Simulation summary

formula & system & theory & remark & result \\
\hline
neutral H atom interacting with a neutral S atom in vacuum & lowest electronic state found, positive when S carries the partial positive charge & scalar-relativistic r²SCAN & - & μ at 0.05 Å separation -0.21 D; μ at 0.07 Å separation -0.36 D; μ at 0.1 Å separation -0.53 D; μ at 0.125 Å separation -0.60 D; μ at 0.15 Å separation -0.62 D; μ at 0.2 Å separation -0.56 D \\
neutral Mg atom interacting with a neutral Ca atom in vacuum & lowest electronic state found, positive when Ca carries the partial positive charge & scalar-relativistic r²SCAN & - & μ at 0.125 Å separation -1.32 D; μ at 0.15 Å separation -1.60 D; μ at 0.2 Å separation -1.53 D; μ at 0.25 Å separation 1.97 D; μ at 0.3 Å separation 2.25 D; μ at 0.35 Å separation 2.33 D \\
gaseous Ga2(C4H7O2)2(Et)4 (C4H7O2 has SMILES CC(=O)C(C)[O-]) & from the crystal with space group P-1, 2 formula units per primitive cell, hypothetical packing copied from the Al analogue, an ordered model of a disordered crystal & rev-vdW-DF2 & - & μ 0.00 D; Ga-O bond length (avg.) 2.171 angstrom; Ga-C bond length (avg.) 1.982 angstrom \\
gaseous GeH3(NHtBu) & - & PBE0-D3(BJ) & - & μ 0.87 D; HOMO energy, E_HOMO -6.57 eV; calculated E_LUMO − E_HOMO 6.30 eV; E_ZPE 424.4 kJ mol⁻¹; standard entropy S° at 298 K 389 J/(mol K); strongest infrared absorption peak, harmonic wavenumber 2155 cm⁻¹ \\
neutral Ti atom interacting with a neutral Pd atom in vacuum & lowest electronic state found, positive when Pd carries the partial positive charge & scalar-relativistic r²SCAN & - & μ at 0.25 Å separation 0.36 D; μ at 0.3 Å separation -0.03 D; μ at 0.35 Å separation -1.44 D; μ at 0.4 Å separation -3.23 D; μ at 0.45 Å separation -4.74 D; μ at 0.5 Å separation -3.18 D \\
gaseous FeF(CO)4 & name: tetracarbonylfluoroiron & ωB97M-V without VV10//ωB97X-D3(BJ) & - & dipole moment μ 3.03 D \\
neutral Br atom interacting with a neutral Ru atom in vacuum & lowest electronic state found, positive when Ru carries the partial positive charge & scalar-relativistic r²SCAN & - & μ at 0.3 Å separation -1.93 D; μ at 0.35 Å separation -2.16 D; μ at 0.4 Å separation 2.64 D; μ at 0.45 Å separation -0.26 D; μ at 0.5 Å separation -1.66 D; μ at 0.6 Å separation -1.67 D \\
gaseous TiF4(SMe2) & - & PBE0-D3(BJ) & - & μ 4.80 D; HOMO energy, E_HOMO -7.83 eV; calculated E_LUMO − E_HOMO 5.43 eV; E_ZPE 228.6 kJ mol⁻¹; standard entropy S° at 298 K 447 J/(mol K); strongest infrared absorption peak, harmonic wavenumber 735 cm⁻¹ \\
gaseous AlMe2(NEtMe) & name: (ethylmethylamido)dimethylaluminium & ωB97M-V without VV10//ωB97X-D3(BJ) & - & dipole moment μ 0.26 D \\
gaseous CoCl2(NH2Me) & - & PBE0-D3(BJ) & - & μ 5.99 D; HOMO energy, E_HOMO -7.56 eV; calculated E_LUMO − E_HOMO 5.01 eV; E_ZPE 183.6 kJ mol⁻¹; standard entropy S° at 298 K 402 J/(mol K); strongest infrared absorption peak, harmonic wavenumber 443 cm⁻¹ \\
gaseous PtH(CH3O)Cl2(CO)2 & - & ωB97X-D3(BJ) & - & μ 2.67 D \\
gaseous AlMe(SiMe3) & name: methyl(trimethylsilyl)aluminium & ωB97M-V without VV10//ωB97X-D3(BJ) & - & dipole moment μ 0.46 D \\
gaseous Hf(CF3)Cl3 & - & PBE0-D3(BJ) & - & μ 2.04 D; HOMO energy, E_HOMO -9.05 eV; calculated E_LUMO − E_HOMO 6.44 eV; E_ZPE 43.0 kJ mol⁻¹; standard entropy S° at 298 K 441 J/(mol K); strongest infrared absorption peak, harmonic wavenumber 1081 cm⁻¹ \\
neutral P atom interacting with a neutral S atom in vacuum & lowest electronic state found, positive when S carries the partial positive charge & scalar-relativistic r²SCAN & - & μ at 0.9 Å separation 1.37 D; μ at 1 Å separation 1.24 D; μ at 1.1 Å separation 1.14 D; μ at 1.2 Å separation 1.02 D; μ at 1.3 Å separation 0.87 D; μ at 1.4 Å separation 0.68 D \\
gaseous Zr(NH2)3 & name: triamidozirconium & ωB97M-V without VV10//ωB97X-D3(BJ) & - & dipole moment μ 0.00 D \\
neutral S atom interacting with a neutral Hg atom in vacuum & lowest electronic state found, positive when Hg carries the partial positive charge & scalar-relativistic r²SCAN & - & μ at 1.3 Å separation 1.92 D; μ at 1.4 Å separation 2.20 D; μ at 1.5 Å separation 2.50 D; μ at 1.6 Å separation 2.82 D; μ at 1.8 Å separation 3.45 D; μ at 2 Å separation 4.00 D \\
gaseous TeH(vinyl) & - & PBE0-D3(BJ) & - & μ 0.71 D; HOMO energy, E_HOMO -6.15 eV; calculated E_LUMO − E_HOMO 5.30 eV; E_ZPE 126.5 kJ mol⁻¹; standard entropy S° at 298 K 306 J/(mol K); strongest infrared absorption peak, harmonic wavenumber 2152 cm⁻¹ \\
gaseous RuH2Cl2(CO)2 & - & ωB97X-D3(BJ) & a species has a lower, rearranged form & μ 1.78 D \\
gaseous Pd(iPr-fmd)2 & iPr-fmd: N,N'-diisopropylformamidinato & PBE0-D3(BJ) & - & μ 0.39 D; HOMO energy, E_HOMO -5.50 eV; calculated E_LUMO − E_HOMO 4.84 eV; E_ZPE 1138.5 kJ mol⁻¹; standard entropy S° at 298 K 680 J/(mol K); strongest infrared absorption peak, harmonic wavenumber 1638 cm⁻¹ \\
an isolated pair of neutral H and Zr atoms & lowest electronic state found, positive if the Zr end is positive & scalar-relativistic r²SCAN & - & μ at 0.6 Å separation 0.47 D; μ at 0.7 Å separation 0.68 D; μ at 0.8 Å separation 0.82 D; μ at 0.9 Å separation 0.92 D; μ at 1 Å separation 0.98 D; μ at 1.1 Å separation 1.01 D \\
gaseous Zr(MeCp)(OH)3 & - & PBE0-D3(BJ) & - & μ 3.02 D; HOMO energy, E_HOMO -7.01 eV; calculated E_LUMO − E_HOMO 6.69 eV; E_ZPE 391.9 kJ mol⁻¹; standard entropy S° at 298 K 475 J/(mol K); strongest infrared absorption peak, harmonic wavenumber 371 cm⁻¹ \\
gaseous InCl2(SH) & - & PBE0-D3(BJ) & - & μ 1.69 D; HOMO energy, E_HOMO -8.30 eV; calculated E_LUMO − E_HOMO 5.78 eV; E_ZPE 30.0 kJ mol⁻¹; standard entropy S° at 298 K 361 J/(mol K); strongest infrared absorption peak, harmonic wavenumber 386 cm⁻¹ \\
gaseous OsH3 & name: osmium trihydride & ωB97M-V without VV10//ωB97X-D3(BJ) & - & dipole moment μ 1.96 D \\
gaseous NbH5 & - & PBE0-D3(BJ) & - & μ 1.55 D; HOMO energy, E_HOMO -8.30 eV; calculated E_LUMO − E_HOMO 5.17 eV; E_ZPE 82.9 kJ mol⁻¹; standard entropy S° at 298 K 260 J/(mol K); strongest infrared absorption peak, harmonic wavenumber 1785 cm⁻¹ \\